AgTaO2(SeO3) in Pbcm, orthorhombic / DFT (r2SCAN) / bulk over shear modulus: 2.28 / longitudinal sound speed: 4.56 km/s / transverse sound speed: 2.40 km/s / mean sound speed: 2.68 km/s / Debye temperature: 329 K / minimum lattice thermal conductivity: 0.88 W/(m K)